Formula, System, Theory, Remark, Result
aqueous-phase Si–Cl hydrolysis of SiCl(OH)₂-Cl by H2O, "associative mechanism, in pure water, 3 extra water molecules treated explicitly", DLPNO-CCSD(T)/CBS//B3LYP-D4 plus ωB97M-V/SMD solvation, this method missed its lab check; a structure keeps a stray imaginary mode, "ΔG(TS2, Si–Cl cleavage + H transfer) vs. separated reactants at 25 °C 29.4 kJ/mol"
acid hydrolysis of the Si–N bond in the silicon nitride cluster model Si(NHSiH₃)F₂-NHSiH₃ by H₃O⁺ in aqueous solution, "plus 3 explicit H2O, etchant conc. 1 M, proceeding associatively", ωB97M-V/C-PCM//B3LYP-D4, "this method missed its lab check; in ωB97M-V/SMD it lies below a neighboring minimum, so is no barrier from that side", "TS2 free energy referenced to the free reactants (H-transfer step, T = 25 °C) 20.0 kJ/mol"
"GeH(SiH₃)₂-SiH₃ + HO₂⁻ reaction in aqueous solution (Ge–Si bond oxidation, SiGe cluster model)", "with 3 extra water molecules treated explicitly, 1 mol L⁻¹ etchant, oxidation via a multistep mechanism", LC-ωPBE-D3(BJ)/SMD//B3LYP-D4, "this method missed its lab check; no saddle was found, so a constrained structure stands in for it", "relative free energy of TS2 at 25 °C (Ge-Si cleavage, separated reactants taken as zero) 41.2 kJ/mol"
Si–N bond-breaking reaction between HF₂⁻ and a cluster mimicking silicon nitride (Si(NH₂)(OH)₂-NHSiH₃) under aqueous conditions, "plus 3 explicit H2O, etchant conc. 1 M, proceeding associatively", ωB97M-V/SMD//B3LYP-D4, "this method missed its lab check; in ωB97M-V/SMD it lies below a neighboring minimum, so is no barrier from that side", "TS2 free energy referenced to the free reactants (H-transfer step, T = 25 °C) 25.9 kJ/mol; free energy of the third activated complex (H transfer) relative to the sum of the individual reactant free energies at 25 °C 24.6 kJ/mol"
the aqueous oxidation of the Ge-Si bond of Ge(SiH3)F2-SiH3 (a cluster model of SiGe) by peracetic acid, "3 further explicit waters, etchant at 1 mol/L, multistep oxidation", LC-ωPBE-D3(BJ)/SMD//B3LYP-D4, "this method missed its lab check; no saddle was found, so a constrained structure stands in for it", "relative free energy of TS2 at 25 °C (Ge-Si cleavage, separated reactants taken as zero) 79.2 kJ/mol"
"aqueous reaction Si(OH)₃-NH₂ + F⁻ (Si–N cleavage, SiN_x cluster model)", "no further explicit waters, etchant at 1 mol/L, associative path", ωB97M-V/SMD//B3LYP-D4, "this method missed its lab check; in ωB97M-V/SMD it lies below a neighboring minimum, so is no barrier from that side; with so few waters the separated reactants lie too high, so the etchant seems too reactive", "relative free energy of TS2 at 25 °C (Si-N cleavage, separated reactants taken as zero) -23.5 kJ/mol"
"Ga-As bond breaking by acid hydrolysis (H₃O⁺, aqueous) in the Ga(OH)₂(H₂O)-AsH₂ cluster model of GaAs", "hydrolysis reaction, 3 additional explicit waters, etchant concentration 1 mol/L", LC-ωPBE-D3(BJ)/SMD//B3LYP-D4, "this method missed its lab check; in ωB97M-V/SMD it lies below a neighboring minimum, so is no barrier from that side; includes the metal's uptake of water; the metal may hold too few waters", "relative free energy of TS2 at 25 °C (Ga-As cleavage, separated reactants taken as zero) 6.7 kJ/mol"
Si–Br bond-breaking reaction in water between H₃PO₄ and the Si(SiH₃)₃–Br cluster model of halogen-etched Si, "plus 3 explicit H2O, etchant conc. 1 M, proceeding associatively", r2SCAN-D4/SMD//B3LYP-D4, "this method missed its lab check; no saddle was found, so a constrained structure stands in for it", "relative free energy of TS2 at 25 °C (Si-Br cleavage, separated reactants taken as zero) 50.7 kJ/mol"